Computed values

Task: estimate the PBEsol result for Mo substituting for Ru at the Σ5 (310)[001] symmetric tilt grain boundary in RuAl with the CsCl structure (Γ = 1/0.84 atoms/nm²) (remark: not checked against measurements).
Answer: solute-induced change in the work of separation per solute atom in the Rice-Wang model, lowest-energy site on either fracture surface (negative = embrittling) -0.26 eV

Q: What does RPBE give for interfacial P in the Mo(110)/Ti-TiN(111) coincidence interface (Ti-terminated TiN) (1 solute per 0.98 nm², 14:13 surface unit cell match, twist angle 0.8°, TiN strain 0.2% and -2.7%) (remark: the same calculation in r2SCAN missed its lab check; an idealized interface, with no sites tried inside the TiN)?
A: The ΔW_sep per solute atom (Rice-Wang), solute on the Mo fracture surface, negative for embrittlement is -1.56 eV.